Calculated properties

BLYP predicts that RuCo in R-3m, rhombohedral (remark: not the ground state) has a calculated electronic band gap of 0.00 eV.